First-principles data

crystal & space group & functional & RI at 589 nm (33° from the c axis) & real part of the refractive index at 589 nm with the electric field 15° off the a axis & index of refraction at 38° to the b-axis for a wavelength of 589 nm \\
\hline
triclinic C16H11Cl2CuN3O2 & P-1, triclinic & r²SCAN+rVV10 shifted to the HSE06 gap & 1.59 & 1.99 & 2.00 \\